According to HSE06 on r2SCAN geometries, an O atom (bonded to 1 In, 1 Ga and 1 Zn; 2.78 Å from the defect) at interstitial H (charge -1; as a hydroxyl; nearest metals Zn at 2.4 Å, Ga at 2.5 Å, In at 2.6 Å, In at 2.7 Å and In at 2.8 Å) in amorphous oxide with a metal composition of In:Ga:Zn = 5:1:3 (remark: such values missed their lab check; a learned potential made the glass; metals trap two of the electrons, and in HSE06 such forms are almost never as stable as charge +1) has a ¹⁷O NMR quadrupolar coupling parameter C_Q of 4.73 MHz.
According to LAK on r2SCAN geometries, an O atom (bonded to 3 Ga; 2.44 Å from the defect) at an O vacancy holding two H (charge +2; as one H on metal and a hydroxyl; the missing O was bonded to 3 Ga; nearest metals Ga at 2.0 Å, Ga at 2.2 Å, Ga at 2.6 Å, Ga at 3.2 Å and Ga at 3.4 Å) in amorphous In-Ga oxide (In:Ga = 1:5) (remark: such values missed their lab check; a learned potential made the glass) has a ¹⁷O NMR quadrupolar coupling parameter C_Q of 6.58 MHz.
According to HSE06 on r2SCAN geometries, an O atom (neighbours Zn at 1.90 Å (which has 4 O), Zn at 1.91 Å (3 O), Zn at 1.93 Å (4 O); 2.94 Å from the defect) at an O vacancy holding two H (charge 0; as two H on metals; the missing O was bonded to 1 Ga and 3 Zn; nearest metals Zn at 1.6 Å, Ga at 1.9 Å, Zn at 1.9 Å, Zn at 3.0 Å and Zn at 3.2 Å) in amorphous Ga-Zn mixed oxide with a molar Ga-to-Zn ratio of 1:2 (remark: such values missed their lab check; a learned potential made the glass) has a ¹⁷O NMR quadrupolar coupling parameter C_Q of 4.93 MHz and an asymmetry parameter of the nuclear quadrupole interaction of 0.49.
At the LAK on r2SCAN geometries level, an O atom (bonded to 1 In, 1 Ga and 2 Zn; 3.31 Å from the defect) at interstitial H (charge -1; as a hydroxyl; nearest metals Ga at 2.6 Å, Ga at 2.7 Å, Zn at 2.8 Å, In at 2.9 Å and In at 3.0 Å) in low-density amorphous structure of InGaZnO4 at 5.53 grams per cubic centimetre (remark: such values missed their lab check; a learned potential made the glass; metals trap two of the electrons, and in HSE06 such forms are almost never as stable as charge +1; includes a lasting rearrangement of the glass) shows a ¹⁷O NMR quadrupolar coupling parameter C_Q of -2.96 MHz.
According to LAK on r2SCAN geometries, an O atom (bonded to 1 In, 1 Ga and 1 Zn; 2.88 Å from the defect) at interstitial H (charge -1; as H on metal; nearest metals In at 1.8 Å, Zn at 1.9 Å, Zn at 1.9 Å, Zn at 2.3 Å and Ga at 3.2 Å) in amorphous oxide with a metal composition of In:Ga:Zn = 2:1:1 (remark: such values missed their lab check; a learned potential made the glass; usually not the lowest form at this charge) has a ¹⁷O NMR quadrupolar coupling parameter C_Q of 4.33 MHz.
At the DFT-r2SCAN level, an O atom (bonded to 3 In and 1 Zn at 1.92 to 2.50 Å) in amorphous In-Zn mixed oxide with a molar In-to-Zn ratio of 5:1 (non-defective cell, melt-quench realization 2) (remark: such values missed their lab check; a learned potential made the glass) shows a ¹⁷O NMR quadrupolar coupling parameter C_Q of -1.60 MHz and an asymmetry parameter of the nuclear quadrupole interaction of 0.76.
At the HSE06 on r2SCAN geometries level, an O atom (bonded to 1 In and 3 Zn; 3.01 Å from the defect) at interstitial H (charge -1; as H on metal; nearest metals Zn at 1.7 Å, Zn at 1.8 Å, In at 2.2 Å, Zn at 3.3 Å and Zn at 3.3 Å) in amorphous In-Zn oxide (In:Zn = 1:1) (remark: such values missed their lab check; a learned potential made the glass; usually not the lowest form at this charge; includes a lasting rearrangement of the glass) shows a ¹⁷O NMR quadrupolar coupling parameter C_Q of 1.67 MHz.
According to DFT-r2SCAN, an O atom (bonded to 4 In; 3.60 Å from the defect) at an O vacancy (charge +2; the missing O was bonded to 3 In; nearest metals In at 2.3 Å, In at 2.5 Å, In at 2.6 Å, In at 2.6 Å and Ga at 3.5 Å) in amorphous In-Ga oxide (In:Ga = 3:1) (remark: such values missed their lab check; a learned potential made the glass; the sign means little, as η is near 1) has a ¹⁷O NMR quadrupolar coupling parameter C_Q of -3.18 MHz and an asymmetry parameter of the nuclear quadrupole interaction of 0.97.
According to LAK on r2SCAN geometries, an O atom (bonded to 1 Ga and 3 Zn; to 1 In, 1 Ga and 2 Zn without the defect; 3.07 Å from the defect) at interstitial H (charge -1; as a hydroxyl; nearest metals Zn at 2.2 Å, Zn at 2.3 Å, In at 2.5 Å, Zn at 2.7 Å and Zn at 2.9 Å) in amorphous oxide with a metal composition of In:Ga:Zn = 1:1:4 (remark: such values missed their lab check; a learned potential made the glass; metals trap two of the electrons, and in HSE06 such forms are almost never as stable as charge +1; includes a lasting rearrangement of the glass; the sign means little, as η is near 1) has a ¹⁷O NMR quadrupolar coupling parameter C_Q of -2.68 MHz.
At the LAK on r2SCAN geometries level, an O atom (bonded to 2 In and 1 Zn; 3.11 Å from the defect) at interstitial H (charge -1; as a hydroxyl; nearest metals Ga at 2.4 Å, Zn at 2.7 Å, Ga at 2.8 Å, Zn at 2.8 Å and Zn at 3.0 Å) in amorphous In-Ga-Zn oxide (In:Ga:Zn = 3:1:1) (remark: such values missed their lab check; a learned potential made the glass; it may ionize in a larger cell; metals trap two of the electrons, and in HSE06 such forms are almost never as stable as charge +1; includes a lasting rearrangement of the glass) shows a ¹⁷O NMR quadrupolar coupling parameter C_Q of 4.44 MHz.
According to DFT-r2SCAN, an O atom (bonded to 1 In, 1 Ga and 1 Zn; 3.50 Å from the defect) at interstitial H (charge +1; as a hydroxyl; nearest metals In at 2.3 Å, In at 2.6 Å, In at 2.7 Å, In at 2.7 Å and Ga at 3.0 Å) in amorphous oxide with a metal composition of In:Ga:Zn = 2:2:1 (remark: such values missed their lab check; a learned potential made the glass; includes a lasting rearrangement of the glass) has a ¹⁷O NMR quadrupolar coupling parameter C_Q of 5.91 MHz and an asymmetry parameter of the nuclear quadrupole interaction of 0.43.
According to HSE06 on r2SCAN geometries, an O atom (bonded to 4 Zn; 2.89 Å from the defect) at interstitial H (charge -1; as a hydroxyl; nearest metals Zn at 2.2 Å, Zn at 2.4 Å, Zn at 2.4 Å, Zn at 2.4 Å and Zn at 2.4 Å) in amorphous In-Zn mixed oxide with a molar In-to-Zn ratio of 1:3 (remark: such values missed their lab check; a learned potential made the glass; it may ionize in a larger cell; metals trap two of the electrons, and in HSE06 such forms are almost never as stable as charge +1) has a ¹⁷O NMR quadrupolar coupling parameter C_Q of 1.61 MHz.
According to LAK on r2SCAN geometries, an O atom (bonded to 3 In and 1 Zn; 3.77 Å from the defect) at interstitial H (charge -1; as H on metal; nearest metals Zn at 1.7 Å, Zn at 1.8 Å, Zn at 2.7 Å, Zn at 3.1 Å and Zn at 3.2 Å) in amorphous oxide with a metal composition of In:Ga:Zn = 5:1:6 (remark: such values missed their lab check; a learned potential made the glass; usually not the lowest form at this charge; the sign means little, as η is near 1) has a ¹⁷O NMR quadrupolar coupling parameter C_Q of 1.57 MHz.
At the LAK on r2SCAN geometries level, an O atom (bonded to 1 In, 1 Ga and 2 Zn at 1.91 to 2.15 Å) (the lower in coupling of 2 such) in amorphous oxide with a metal composition of In:Ga:Zn = 1:1:2 (non-defective cell, melt-quench realization 4) (remark: such values missed their lab check; a learned potential made the glass) shows a ¹⁷O NMR quadrupolar coupling parameter C_Q of -2.88 MHz.
At the LAK on r2SCAN geometries level, an O atom (bonded to 3 In; to 4 In without the defect; 3.29 Å from the defect) at an O vacancy (charge +2; the missing O was bonded to 3 In; nearest metals In at 2.1 Å, In at 2.5 Å, In at 3.3 Å, In at 3.4 Å and In at 3.5 Å) in amorphous In2O3 (remark: such values missed their lab check; a learned potential made the glass; includes a lasting rearrangement of the glass) shows a ¹⁷O NMR quadrupolar coupling parameter C_Q of -4.20 MHz.
According to DFT-r2SCAN, an O atom (bonded to 2 Ga and 1 Zn at 1.87 to 1.98 Å) in amorphous oxide with a metal composition of In:Ga:Zn = 1:3:2 (non-defective cell, melt-quench realization 3) (remark: such values missed their lab check; a learned potential made the glass) has a ¹⁷O NMR quadrupolar coupling parameter C_Q of 6.23 MHz and an asymmetry parameter of the nuclear quadrupole interaction of 0.65.
According to DFT-r2SCAN, an O atom (bonded to 3 Ga at 1.86 to 1.94 Å) in amorphous Ga-Zn mixed oxide with a molar Ga-to-Zn ratio of 5:1 (non-defective cell, melt-quench realization 2) (remark: such values missed their lab check; a learned potential made the glass) has a ¹⁷O NMR quadrupolar coupling parameter C_Q of 6.28 MHz and an asymmetry parameter of the nuclear quadrupole interaction of 0.28.
According to DFT-r2SCAN, an O atom (neighbours Zn at 1.98 Å (which has 4 O), Zn at 2.02 Å (4 O), In at 2.18 Å (6 O), In at 2.23 Å (6 O); 3.78 Å from the defect) at an O vacancy holding one H (charge +1; as H on metal; the missing O was bonded to 4 Zn; nearest metals Zn at 1.9 Å, Zn at 2.0 Å, Zn at 2.0 Å, Zn at 2.8 Å and Zn at 3.1 Å) in amorphous In-Zn mixed oxide with a molar In-to-Zn ratio of 1:5 (remark: such values missed their lab check; a learned potential made the glass) has a ¹⁷O NMR quadrupolar coupling parameter C_Q of -3.08 MHz and an asymmetry parameter of the nuclear quadrupole interaction of 0.29.
According to LAK on r2SCAN geometries, an O atom (bonded to 3 In and 1 Ga; 3.68 Å from the defect) at an O vacancy (charge +2; the missing O was bonded to 2 In and 1 Ga; nearest metals In at 2.0 Å, In at 2.2 Å, Ga at 2.3 Å, In at 3.6 Å and Zn at 3.8 Å) in amorphous oxide with a metal composition of In:Ga:Zn = 10:1:1 (remark: such values missed their lab check; a learned potential made the glass; includes a lasting rearrangement of the glass) has a ¹⁷O NMR quadrupolar coupling parameter C_Q of 2.11 MHz.
According to HSE06 on r2SCAN geometries, an O atom (bonded to 2 In, 1 Ga and 1 Zn; to 1 In, 1 Ga and 1 Zn without the defect; 3.25 Å from the defect) at interstitial H (charge +1; as a hydroxyl; nearest metals Ga at 2.3 Å, Ga at 2.3 Å, Zn at 2.7 Å, In at 2.8 Å and Zn at 3.0 Å) in amorphous oxide with a metal composition of In:Ga:Zn = 2:1:2 (remark: such values missed their lab check; a learned potential made the glass) has a ¹⁷O NMR quadrupolar coupling parameter C_Q of 3.07 MHz.
At the DFT-r2SCAN level, an O atom (bonded to 4 In; 3.14 Å from the defect) at an O vacancy (charge 0; the missing O was bonded to 1 In, 1 Ga and 1 Zn; nearest metals In at 1.4 Å, Zn at 1.9 Å, Zn at 2.7 Å, Ga at 3.1 Å and In at 3.4 Å) in amorphous oxide with a metal composition of In:Ga:Zn = 4:2:3 (remark: such values missed their lab check; a learned potential made the glass) shows a ¹⁷O NMR quadrupolar coupling parameter C_Q of 1.62 MHz and an asymmetry parameter of the nuclear quadrupole interaction of 0.33.
At the LAK on r2SCAN geometries level, an O atom (bonded to 1 In and 2 Ga; 2.79 Å from the defect) at an O vacancy holding one H (charge +1; as H on metal; the missing O was bonded to 2 In and 1 Ga; nearest metals Ga at 1.7 Å, In at 2.1 Å, In at 3.3 Å, In at 3.5 Å and Ga at 3.6 Å) in amorphous In-Ga-Zn oxide (In:Ga:Zn = 2:3:1) (remark: such values missed their lab check; a learned potential made the glass) shows a ¹⁷O NMR quadrupolar coupling parameter C_Q of 4.94 MHz.
According to HSE06 on r2SCAN geometries, an O atom (bonded to 3 In and 1 Zn; 3.75 Å from the defect) at interstitial H (charge -1; as H on metal; nearest metals In at 1.8 Å, In at 1.9 Å, Zn at 2.9 Å, In at 3.0 Å and Zn at 3.4 Å) in amorphous In-Zn mixed oxide with a molar In-to-Zn ratio of 2:1 (remark: such values missed their lab check; a learned potential made the glass; usually not the lowest form at this charge) has a ¹⁷O NMR quadrupolar coupling parameter C_Q of 3.53 MHz.
According to LAK on r2SCAN geometries, an O atom (bonded to 3 In; 2.96 Å from the defect) at interstitial H (charge +1; as a hydroxyl; nearest metals In at 2.4 Å, In at 2.6 Å, In at 2.7 Å, Zn at 2.7 Å and In at 3.1 Å) in amorphous oxide with a metal composition of In:Ga:Zn = 4:1:1 (remark: such values missed their lab check; a learned potential made the glass) has a ¹⁷O NMR quadrupolar coupling parameter C_Q of 4.42 MHz.